First-principles data

| Crystal | System | Functional | Remark | Mo-O distance in the transition state (breaking bond) [Å] | Net Bader charge on the adsorbate in the transition state [e] | Zero-point correction to the forward barrier [eV] |
|---|---|---|---|---|---|---|
| elementary step MoO2Br2* → MoOBr2* + O* on O-covered Mo(110) with 8.0 preadsorbed O atoms per nm² | 1.12 nm² surface supercell | rev-vdW-DF2 | the barrier may be far too high, as the path may not begin at the reactant's lowest pose; the saddle has no imaginary mode on a rigid slab; the layer rearranges into a higher form than its reference, and a lower one may exist | 2.88 | -2.22 | -0.02 |